Calculated properties

Cu2SiO4 in P4_2/nnm / r2SCAN+U+rVV10 / largest atomic magnetic moment: 0.69 μ_B / saturation magnetization: 0.00 T / energy of the lowest non-ferromagnetic order relative to the ferromagnetic state: -16 meV per magnetic atom